With r2SCAN+rVV10, we obtain for MoO2Cl2 on Cl-terminated Si0.5Ge0.5(100)-(2×1), with one Cl per dimer atom (molecular adsorbate, areal density 0.82 nm⁻²) (remark: one random arrangement of the alloy; at best metastable, as a reacted form is lower in r2SCAN+rVV10) a shortest adsorbate-surface Mo(ads)···Cl(surf) contact (non-bonded) of 3.26 Å, a largest change in Mo-O bond length on adsorption of 0.020 Å and a largest change in Mo-Cl bond length on adsorption of -0.005 Å.

Calculations on the reaction Ru(tmm)(CO)3 → Ru(tmm)(CO)2* + CO (Ru(tmm)(CO)3 = tricarbonyl(trimethylenemethane)ruthenium) at a full inhibitor layer of acetic acid (bound by AcOH + OH* → C2H3O2* + H2O; 0.7 per nm²) on methylated amorphous SiO2 (a model of SiOCH), with 2.8 Si-CH3 and 1.4 OH per nm² (1.45 nm² cell) with optB88-vdW//r2SCAN+rVV10 (remark: not checked against measurements; one patch of a glass that a learned potential made; the slab may have a lower form) yield a reaction energy to the adsorbed products, relative to the separated reactants of 0.70 eV and a reaction energy between isolated reactants and isolated products of 0.90 eV.

With harmonic transition-state theory on r2SCAN+rVV10//rev-vdW-DF2, we obtain for the elementary step CH2CHCO* + * → CHCHCO* + H* on Ru(0001) (remark: the same calculation in rev-vdW-DF2 missed its lab check on barriers) a base-10 logarithm of the forward reaction rate constant in s⁻¹ at 200 °C of 12.0, a base-10 logarithm of the forward reaction rate constant in s⁻¹ at 300 °C of 12.2, a base-10 logarithm of the forward reaction rate constant in s⁻¹ at 400 °C of 12.3 and a log10 of the reverse rate constant in s⁻¹ at 300 °C, per site at unit coverages of 7.8.

With r2SCAN-D4//ωB97X-D3(BJ), we obtain for the gas-phase dissociative electron attachment e⁻ + In(CH2SiMe3)Cl2 → InCl2⁻ + CH2SiMe3 (remark: not checked against measurements) a 0 K thermochemical threshold energy of -0.70 eV.

Calculations on a (001) slab of tantalum trialuminide (Al3Ta) (I4/mmm, No. 139) (outer planes as cut: AlTa/Al2/AlTa/Al2 at depths of 0.0/2.1/4.3/6.4 Å, axes: 3.8 × 3.8 × 8.6 Å) with optB88-vdW//rev-vdW-DF2 (remark: not checked against measurements) yield a γ_surf (at mid-range chemical potentials) of 2.36 J/m2.

With r2SCAN+rVV10//rev-vdW-DF2, we obtain for rhombohedral scandium fluoride (R-3c, No. 167) (remark: not checked against measurements; has imaginary modes; counts from a magnetic state of an element, which rev-vdW-DF2 finds nonmagnetic) a ΔfH at T = 298 K, harmonic, referenced to Sc(s) + F2(g) at p(F2) = 1 bar of -4.273 eV atom⁻¹.

With DFT-r2SCAN, we obtain for cleavage along a (111) plane doped with Ni at Al sites in aluminum (Al) (Fm-3m, No. 225) (Γ_Ni = 3.63 nm⁻² (1 per 4 primitive 2D cells), cell charge q = 0, cleaved between atomic planes spaced by 2.30 Å) a rigid decohesion energy at an opening of 2.2 Å of 1.943 J/m2 and an ideal work of separation (rigid, fully separated) of 2.155 J/m2.

Calculations on an interstitial molybdenum atom (Mo_i) in tetragonal barium titanate (atoms exchanged with reservoirs of the pure elements) with DFT-HSE06 (remark: the perfect host is probably unstable at 0 K; a lower state may be missing; an unsure finite-size correction; a hybrid suits this metal reservoir poorly; not checked against measurements) yield a formation energy at the VBM for charge state +6 of -7.60 eV.

Calculations on regular In-O bonding site near the all-amorphous interface of Al2O3 on InGaZnO4 (3.3 Å into the amorphous InGaZnO4 from interface 2, total charge 0, reaction: In-O + HF → In-F + H-O) with DFT-HSE06 (remark: one path at one site in one model; not checked against measurements) yield an energy of the reaction-path end point relative to the neutral site and HF at infinite separation of -0.54 eV.

With harmonic transition-state theory on r2SCAN+rVV10//rev-vdW-DF2, we obtain for the reaction Ti(C6H6)2* → Ti(C6H6)* + C6H6* on Al-terminated γ-TiAl(110) (remark: the same calculation in rev-vdW-DF2 missed its lab check on barriers; the energy of spin polarization is rev-vdW-DF2's; the saddle is mainly another motion than the bond's breaking; the slab's lower magnetic state isn't used) a base-10 logarithm of the forward reaction rate constant in s⁻¹ at 200 °C of 0.5, a base-10 logarithm of the forward reaction rate constant in s⁻¹ at 300 °C of 2.6, a base-10 logarithm of the forward reaction rate constant in s⁻¹ at 400 °C of 4.1, a log10 of the reverse rate constant in s⁻¹ at 300 °C, per site at unit coverages of -11.5 and a log10 of the probability of reaction per surface impingement from the gas at 300 °C of -8.0.

With DLPNO-CCSD(T)/CBS//B3LYP-D4 plus ωB97M-V/SMD solvation, we obtain for the aqueous cleavage of the Ge-O bond of Ge(OH)3-OSiH3 (a cluster model of SiGe's oxide) by HF (3 further explicit waters, etchant at 1 mol/L, associative path) (remark: this method missed its lab check) a free energy of the pre-reaction complex with respect to the isolated reactants at 25 °C of 27.3 kJ/mol, a relative Gibbs free energy of TS1 (Ge-F bond forming and 2 H transfers, 25 °C, separated reactants set to zero) of 47.9 kJ/mol, a ΔG of the first intermediate (adduct) vs. separated reactants at 25 °C of 37.9 kJ/mol, a ΔG(separated reactants → adduct Int2) at 25 °C of 34.7 kJ/mol, a Gibbs energy ΔG of the Ge–O bond-breaking transition state TS3 at 25 °C referenced to infinitely separated reactants of 33.7 kJ/mol and a free energy of the product complex with respect to the isolated reactants at 25 °C of 26.0 kJ/mol.

With DFT-r2SCAN, we obtain for N_i migration in titanium monosilicide (TiSi) (Pnma, No. 62) (remark: not checked against measurements) an activation barrier for 3D migration neglecting zero-point vibrational energy of 1.48 eV and a migration energy for three-dimensional diffusion including zero-point energy of 1.47 eV.

With harmonic transition-state theory on RPBE//rev-vdW-DF2, we obtain for the reaction NbH3(cyclo[CCHCHCHCH])(Cp)* → NbH3(Cp)* + cyclo[CCHCHCHCH]* on Si-terminated NbSi2(10-12) (remark: the surface itself rearranges) a log10 of the reverse rate constant in s⁻¹ at 300 °C, per site at unit coverages of -1.6.

Calculations on the second transition state in the aqueous cleavage of the Si-N bond of Si(NH2)3-NHSi(CH3)3 (a cluster model of SiCN) by acid hydrolysis with H3O⁺ (3 further explicit waters, etchant at 1 mol/L, associative path; at this point: H transfer) with B3LYP-D4/C-PCM yield an interatomic distance r(Si-N) for the bond to the departing group of 1.771 Å and an absolute value of the imaginary frequency of 294 cm⁻¹.

Calculations on an O atom (bonded to 2 In, 1 Ga and 1 Zn; 3.65 Å from the defect) at interstitial H (charge +1; as a hydroxyl; nearest metals Zn at 2.5 Å, In at 2.6 Å, Ga at 2.9 Å, Zn at 2.9 Å and Zn at 3.1 Å) in a-InGaZnO4 (cooling rate 3 K/ps) with DFT-r2SCAN (remark: not checked against measurements; a learned potential made the glass; includes a lasting rearrangement of the glass; without the cell's charged background, about 0.2 eV higher per unit of positive charge; with the core hole its sign may differ) yield a ΔEB(O 1s, initial state) with respect to the pristine-film O average of 0.26 eV and a change in the atom's initial-state O 1s binding energy on introducing the defect of -0.04 eV.

Calculations on the gas-phase dissociative electron attachment e⁻ + Ir(PF3)4 → Ir(PF3)3 + PF3⁻ with B2GP-PLYP-D3(BJ)//ωB97X-D3(BJ) (remark: not checked against measurements) yield a 0 K thermochemical threshold energy of 2.23 eV.

Calculations on Cu/1H-MoTe2 monolayer with one upper-face Te monovacancy (one Cu atom, no substrate) with r2SCAN+rVV10 (remark: this method missed its lab check) yield a maximum binding energy over all sites, relative to the free atom (positive = bound) of 3.74 eV, a ΔE at the most stable site vs. bulk Cu of 0.39 eV and a most favorable site energy, adatom on the perfect sheet as reference of -1.99 eV.

With r2SCAN+rVV10, we obtain for B-doped layered hexagonal GaN (16.7% of cation sites, layers held flat) (no applied stress, one SQS realization with cell contents Ga40B8N48) an effective coordination number around Ga of 3.3, a mean bond distance of Ga to its bonded neighbours of 1.897 Å, an effective coordination number around B of 2.9, a mean bond distance of B to its bonded neighbours of 1.503 Å, an effective coordination number around N of 2.5 and a mean bond distance of N to its bonded neighbours of 1.735 Å.

Calculations on the reaction Hf(NMe2)4 → C8H23HfN4* + H* (by C-H scission; Hf(NMe2)4 = tetrakis(dimethylamido)hafnium) at a full inhibitor layer of trimethoxy(phenyl)silane (bound by SiPh(OMe)3 → SiC9H13O3* + ½ H2; 1.3 per nm²) on bare (110) face of tungsten (1.48 nm² periodic slab model) with rev-vdW-DF2//r2SCAN+rVV10 (remark: not checked against measurements; other bonds change too) yield a reaction energy to the adsorbed products, relative to the separated reactants of -1.37 eV.

Calculations on the gas-phase dissociative electron attachment e⁻ + Zr(MeCp)Me(OMe) → Zr(MeCp)(OMe) + CH3⁻ with B2GP-PLYP-D3(BJ)//ωB97X-D3(BJ) (remark: not checked against measurements) yield a 0 K thermochemical threshold energy of 3.04 eV.

Calculations on HfCl4 adsorbed on bare (111) face of rhodium (0.99 nm² periodic slab model) with r2SCAN+rVV10 (remark: r2SCAN+rVV10's magnetism here may be an artefact) yield an E_ads of the molecule (negative = bound) of -2.68 eV.

Calculations on the reaction CHCCHCHC* → CHCCH* + CHC* on N-terminated ε-TaN(10-11) with harmonic transition-state theory on RPBE//rev-vdW-DF2 (remark: the barrier may be far too high, as the path may not begin at the reactant's lowest pose) yield a base-10 logarithm of the forward reaction rate constant in s⁻¹ at 200 °C of -2.3, a base-10 logarithm of the forward reaction rate constant in s⁻¹ at 300 °C of 0.4, a base-10 logarithm of the forward reaction rate constant in s⁻¹ at 400 °C of 2.3 and a log10 of the reverse rate constant in s⁻¹ at 300 °C, per site at unit coverages of -1.2.

Calculations on an O atom (bonded to 3 Al at 1.78 to 1.83 Å; 2.5 Å from the defect's centre; 2.5 Å into the amorphous Al2O3 from the interface) at an O vacancy (charge 0; 3.3 Å into the amorphous Al2O3 from the interface) in a stack of Al2O3 on the cation-terminated In0.5Ga0.5As(001) surface with r2SCAN ΔSCF on HSE06 geometries (remark: atoms' shifts narrowly missed their lab check; one small model of the interface; the alloy is an ordered stand-in) yield an O 1s BE shift vs. the same atom without the defect of -0.12 eV.

With ωB97M-V//r2SCAN+rVV10, we obtain for the reaction Zr(HCOO)* + HCOOH(g) → Zr(HCOO)2* + H* (on O) at a top Zr atom (originally bonded to 6 O) on ZrO2(-111) (monoclinic phase, bare surface) (in-plane supercell area: 1.33 nm2) (remark: not checked against measurements; a state may be metastable) a reaction energy of ligand uptake of -2.11 eV.

With DD-RSH-CAM, we obtain for an interstitial ruthenium atom (Ru_i) in α-germanium telluride (R3m, No. 160) a dNN(Ru–Ge) at q = 0 of 2.54 Å, a dNN(Ru–Ge) at q = -1 of 2.48 Å and a dNN(Ru–Ge) at q = -2 of 2.43 Å.

Calculations on gaseous BiI⁻ (doublet, anion of: bismuth monoiodide) with ωB97X-D3(BJ) (remark: a ground state's spin is unsure) yield a distance between the bismuth and iodine atoms of 2.841 Å.

With r2SCAN+rVV10, we obtain for ZnO(10-10)-supported Pt_4 (clean surface, wurtzite phase) (energetically preferred 3D or upright adsorption geometry) a minimum intra-cluster Pt-Pt bond length of 2.47 Å, a shortest distance to a surface O atom of 2.10 Å, a cluster net charge from Bader analysis of -0.05 e, a cluster-projected net spin moment, Hirshfeld scheme of 1.9 Bohr magnetons and a binding energy of the cluster to the surface, relative to the free cluster in the same frozen geometry (positive if bound) of 6.55 eV.

Calculations on a Pt atom (bonded to 4 C, and to Ti of the surface) of intact adsorbed Pt(MeCp)Me3 on pristine TiN(100) (adsorbate coverage of 0.86 per nm²) with r2SCAN ΔSCF on r2SCAN+rVV10 geometries (remark: not checked against measurements; partly dissociated, with a bond stretched by over 18%; less sure for a transition metal in a compound) yield a core-level Pt 4f7/2 binding-energy shift (relative to Pt bonded to 8 C in gaseous Pt(MeCp)Me3, after adding the adsorbate-free surface's work function) of -3.47 eV, an initial-state part of the Pt 4f7/2 shift (relative to Pt bonded to 8 C in gaseous Pt(MeCp)Me3, after adding the adsorbate-free surface's work function) of -1.30 eV and a final-state (screening) part of the Pt 4f7/2 shift (relative to Pt bonded to 8 C in gaseous Pt(MeCp)Me3, after adding the adsorbate-free surface's work function) of -2.17 eV.

Calculations on the production of NH2⁻ plus WF2 by dissociative attachment of a free electron to vapor-phase WF2(NH2) with r2SCAN-D4//ωB97X-D3(BJ) (remark: not checked against measurements; a ground state's spin is unsure) yield a 0 K thermochemical threshold energy of 3.61 eV.

With DLPNO-CCSD(T)/CBS//B3LYP-D4 plus ωB97M-V/SMD solvation, we obtain for the aqueous reaction H2O + SiCl(OH)2(NHSiH3) → SiH3(NH2) + SiCl(OH)3 (undissociated molecules at 1 mol/L in pure water, no explicit solvent) (remark: checked against only a few measurements) a change in Gibbs energy on reaction at 25 °C of -32.8 kJ/mol.

With scalar-relativistic ωB97M-V, we obtain for an isolated neutral Ba–Hf atom pair (lowest-energy electronic solution found, vs. two non-interacting atoms) (remark: not checked against measurements) an interaction energy at a separation of 0.4 Å of 8517.4 eV, an interaction energy at a separation of 0.45 Å of 5876.0 eV, an interaction energy at a separation of 0.5 Å of 4191.8 eV, an interaction energy at a separation of 0.6 Å of 2287.2 eV, an interaction energy at a separation of 0.7 Å of 1306.7 eV and an interaction energy at a separation of 0.8 Å of 775.7 eV.

With rev-vdW-DF2//r2SCAN+rVV10, we obtain for the reaction GeH3Cl(g) → GeH3* + Cl* (dissociative adsorption; the two halves go to facing atoms of two dimer rows) at whichever two nearby dimer atoms give the lowest path (bare Si and bare Si) on clean Si(001)-(2×1) surface (2.36 nm² simulation cell) (remark: not checked against measurements) an adsorption energy of the reactant before it reacts (negative values mean binding) of -0.60 eV and an E(product, best site found) − E(separated reactants) of -2.51 eV.